LaNi2AsN(112) surface (#63), Ni-terminated, with As beneath by r²SCAN → surface formation energy 0.94 J m⁻²
Zr2PdSb3 (zirconium palladium antimonide) (#115), (001) surface plane, Sb-terminated, with Zr beneath by r²SCAN → surface formation energy 0.77 J m⁻²
Ba2CaPt7B2 (barium calcium platinum boride) (#166), (10-14) surface plane, Ba-terminated, with B beneath by r²SCAN → surface formation energy 1.07 J m⁻²
Ru2Zn3Sn2 (Pnma), (100) surface, ending in RuZn over Zn by r²SCAN → surface formation energy 1.55 J m⁻²
Mg4TiN4 (magnesium titanium nitride) (#2), (001) surface plane, terminated by half a plane of Mg, with N beneath by r²SCAN → surface formation energy 1.78 J m⁻²
La2PtAl6Si4 (R-3m), (10-14) surface, ending in Si over LaAl2 by r²SCAN → surface formation energy 1.10 J m⁻²
10H-ZnS(10-10) surface, Zn3S3-terminated, with Zn4S4 beneath by r²SCAN → surface formation energy 0.82 J m⁻²
KCdCl3 (potassium cadmium chloride) (#62), (100) surface plane, Cl-terminated, with K beneath by r2SCAN+rVV10 → surface formation energy 0.34 J m⁻²
PrNi2P2 (praseodymium nickel phosphide) (#139), (001) surface plane, terminated by half a plane of Pr, with P beneath by r²SCAN → surface formation energy 1.29 J m⁻²
BiS2 (bismuth sulfide) (#12), (001) surface plane, S-terminated, with S and Bi beneath by r2SCAN+rVV10 → surface formation energy 0.20 J m⁻²
Cd2OS (I-42d), (101) surface, ending in half a plane of Cd over S by r²SCAN → surface formation energy 0.67 J m⁻²
Ba6Ga5O (barium gallium oxide) (#167), (10-11) surface plane, terminated by half a plane of O, with Ga beneath by r²SCAN → surface formation energy 0.63 J m⁻²